Calculated properties

- Ge2Mg2Ni (#12): r2SCAN per-atom electron population of the occupied Ni(3d) states 9.0, centre of gravity of the occupied Ni 3d states with respect to the Fermi energy -2.28 eV, per-atom electron population of the occupied Ge(4s) states 1.6, centre of gravity of the occupied Ge 4s states with respect to the Fermi energy -9.03 eV, per-atom electron population of the occupied Ge(4p) states 3.6, centre of gravity of the occupied Ge 4p states with respect to the Fermi energy -3.45 eV
- In6Rh5 (#71): r2SCAN per-atom electron population of the occupied Rh(4d) states 8.5, centre of gravity of the occupied Rh 4d states with respect to the Fermi energy -2.46 eV, per-atom electron population of the occupied In(5s) states 1.0, centre of gravity of the occupied In 5s states with respect to the Fermi energy -6.70 eV, per-atom electron population of the occupied In(5p) states 2.0, centre of gravity of the occupied In 5p states with respect to the Fermi energy -3.93 eV
- AlGeNi6 (#123): r2SCAN per-atom electron population of the occupied Ge(4p) states 3.0, centre of gravity of the occupied Ge 4p states with respect to the Fermi energy -4.97 eV
- C3H6CdO6 (#15): r²SCAN+rVV10 per-atom electron population of the occupied Cd(4d) states 10, DOS-weighted average of E − E_VBM over occupied Cd 4d states -5.73 eV, per-atom electron population of the occupied H(1s) states 0.4, DOS-weighted average of E − E_VBM over occupied H 1s states -5.86 eV, per-atom electron population of the occupied C(2p) states 2.1, DOS-weighted average of E − E_VBM over occupied C 2p states -5.11 eV
- La2Pd4GeSi3 (P-4m2): r2SCAN per-atom electron population of the occupied La(5d) states 2.2, centre of gravity of the occupied La 5d states with respect to the Fermi energy -2.62 eV, per-atom electron population of the occupied La(4f) states 0.2, centre of gravity of the occupied La 4f states with respect to the Fermi energy -2.11 eV, per-atom electron population of the occupied Pd(4d) states 9.2, centre of gravity of the occupied Pd 4d states with respect to the Fermi energy -3.87 eV
- Au3IrZn4 (#123): r2SCAN per-atom electron population of the occupied Ir(5d) states 8.5, centre of gravity of the occupied Ir 5d states with respect to the Fermi energy -2.59 eV, per-atom electron population of the occupied Au(5d) states 9.8, centre of gravity of the occupied Au 5d states with respect to the Fermi energy -5.16 eV, per-atom electron population of the occupied Zn(3d) states 10, centre of gravity of the occupied Zn 3d states with respect to the Fermi energy -7.70 eV
- GeHf2Ir5 (#55): r2SCAN per-atom electron population of the occupied Ge(4p) states 2.9, centre of gravity of the occupied Ge 4p states with respect to the Fermi energy -4.95 eV
- HgLa2O4 (#12): r2SCAN per-atom electron population of the occupied La(5d) states 1.2, DOS-weighted average of E − E_VBM over occupied La 5d states -1.86 eV, per-atom electron population of the occupied La(4f) states 0.2, DOS-weighted average of E − E_VBM over occupied La 4f states -0.93 eV, per-atom electron population of the occupied Hg(5d) states 9.6, DOS-weighted average of E − E_VBM over occupied Hg 5d states -6.14 eV
- Sr2PtGaN (P21/m): r2SCAN per-atom electron population of the occupied N(2p) states 4.5, centre of gravity of the occupied N 2p states with respect to the Fermi energy -2.65 eV
- Tb2Ru3Si5 (Ibam): r2SCAN per-atom electron population of the occupied Tb(5d) states 2.3, centre of gravity of the occupied Tb 5d states with respect to the Fermi energy -2.96 eV, per-atom electron population of the occupied Ru(4d) states 7.5, centre of gravity of the occupied Ru 4d states with respect to the Fermi energy -2.80 eV, per-atom electron population of the occupied Si(3p) states 2.7, centre of gravity of the occupied Si 3p states with respect to the Fermi energy -3.90 eV
- Sc2MnPdC (P4/mmm): r2SCAN per-atom electron population of the occupied C(2p) states 3.6, centre of gravity of the occupied C 2p states with respect to the Fermi energy -3.19 eV
- AuGeP2 (#122): r2SCAN per-atom electron population of the occupied Au(5d) states 9.5, centre of gravity of the occupied Au 5d states with respect to the Fermi energy -4.99 eV, per-atom electron population of the occupied Ge(4s) states 1.3, centre of gravity of the occupied Ge 4s states with respect to the Fermi energy -9.82 eV, per-atom electron population of the occupied Ge(4p) states 2.4, per-atom electron population of the occupied P(3p) states 3.7
- NpO5Se (#11): r²SCAN+rVV10 per-atom electron population of the occupied Np(6d) states 1.6, DOS-weighted average of E − E_VBM over occupied Np 6d states -4.01 eV, per-atom electron population of the occupied Np(5f) states 3.7, DOS-weighted average of E − E_VBM over occupied Np 5f states -1.88 eV, per-atom electron population of the occupied Se(4p) states 2.0, DOS-weighted average of E − E_VBM over occupied Se 4p states -5.27 eV
- Rh9Si2Y3Zr3 (#189): r2SCAN per-atom electron population of the occupied Y(4d) states 2.0, centre of gravity of the occupied Y 4d states with respect to the Fermi energy -2.66 eV, per-atom electron population of the occupied Zr(4d) states 2.9, centre of gravity of the occupied Zr 4d states with respect to the Fermi energy -2.87 eV, per-atom electron population of the occupied Rh(4d) states 8.4, centre of gravity of the occupied Rh 4d states with respect to the Fermi energy -2.89 eV
- AlCoLa3S7 (#173): r2SCAN per-atom electron population of the occupied S(3p) states 4.8, DOS-weighted average of E − E_VBM over occupied S 3p states -2.33 eV
- BaCe2N5Np (#71): r2SCAN per-atom electron population of the occupied Ba(5p) states 5.9, DOS-weighted average of E − E_VBM over occupied Ba 5p states -13.63 eV, per-atom electron population of the occupied Ce(5d) states 1.6, DOS-weighted average of E − E_VBM over occupied Ce 5d states -3.15 eV, per-atom electron population of the occupied Ce(4f) states 1.0, DOS-weighted average of E − E_VBM over occupied Ce 4f states -1.16 eV
- WCrMn2Fe2Al2 (P-4m2): r2SCAN per-atom electron population of the occupied W(5d) states 5.2, centre of gravity of the occupied W 5d states with respect to the Fermi energy -2.84 eV, per-atom electron population of the occupied Cr(3d) states 5.0, centre of gravity of the occupied Cr 3d states with respect to the Fermi energy -2.75 eV, per-atom electron population of the occupied Mn(3d) states 5.7, centre of gravity of the occupied Mn 3d states with respect to the Fermi energy -2.92 eV
- Ga3Pd5Pt2 (#12): r2SCAN per-atom electron population of the occupied Ga(4p) states 2.0, centre of gravity of the occupied Ga 4p states with respect to the Fermi energy -4.23 eV
- FeGa2NiRh4 (#123): r2SCAN per-atom electron population of the occupied Ga(4s) states 1.2, centre of gravity of the occupied Ga 4s states with respect to the Fermi energy -7.68 eV, per-atom electron population of the occupied Ga(4p) states 2.3, centre of gravity of the occupied Ga 4p states with respect to the Fermi energy -4.29 eV
- C4NTi4W (#166): r2SCAN per-atom electron population of the occupied Ti(3d) states 2.6, centre of gravity of the occupied Ti 3d states with respect to the Fermi energy -3.84 eV, per-atom electron population of the occupied W(5d) states 4.1, centre of gravity of the occupied W 5d states with respect to the Fermi energy -4.65 eV, per-atom electron population of the occupied C(2p) states 3.3, centre of gravity of the occupied C 2p states with respect to the Fermi energy -4.17 eV
- Y2ZnGa (Fm-3m): r2SCAN per-atom electron population of the occupied Ga(4p) states 2.6, centre of gravity of the occupied Ga 4p states with respect to the Fermi energy -1.87 eV
- AgPRbS3 (#12): r²SCAN+rVV10 per-atom electron population of the occupied Rb(4p) states 6.0, DOS-weighted average of E − E_VBM over occupied Rb 4p states -9.91 eV, per-atom electron population of the occupied Ag(4d) states 9.8, DOS-weighted average of E − E_VBM over occupied Ag 4d states -3.39 eV, per-atom electron population of the occupied P(3p) states 2.9, per-atom electron population of the occupied S(3p) states 4.7
- Hg3O2Tl4 (#12): r²SCAN+rVV10 per-atom electron population of the occupied Hg(5d) states 9.9, centre of gravity of the occupied Hg 5d states with respect to the Fermi energy -6.82 eV, per-atom electron population of the occupied Tl(6s) states 1.6, centre of gravity of the occupied Tl 6s states with respect to the Fermi energy -4.88 eV, per-atom electron population of the occupied Tl(6p) states 1.3, centre of gravity of the occupied Tl 6p states with respect to the Fermi energy -3.38 eV
- Bi3Pd4 (#139): r2SCAN per-atom electron population of the occupied Pd(4d) states 9.4, centre of gravity of the occupied Pd 4d states with respect to the Fermi energy -2.72 eV, per-atom electron population of the occupied Bi(6s) states 1.8, centre of gravity of the occupied Bi 6s states with respect to the Fermi energy -10.78 eV, per-atom electron population of the occupied Bi(6p) states 3.0, centre of gravity of the occupied Bi 6p states with respect to the Fermi energy -3.68 eV